Formula; Case; Functional; Remark; Ga–H bond length in charge state +2 [Å]; Harmonic ν(Ga-H) at charge state +2 [cm^-1]; Anharmonic Ga–H stretching frequency, charge state +2 [cm^-1]; Harmonic Ga–D stretching frequency, charge state +2 [cm^-1]; Anharmonic Ga-D stretching frequency, charge state +2 [cm^-1]
V_As+H near the interface of Al2O3 and As-terminated In0.5Ga0.5As(001); 1.1 Å below the upper Al2O3/As-terminated In0.5Ga0.5As(001) interface (interface 1), in the In0.5Ga0.5As; r2SCAN; "one site in one model; this method missed its lab check"; 1.586; 1748; 1664; 1245; 1202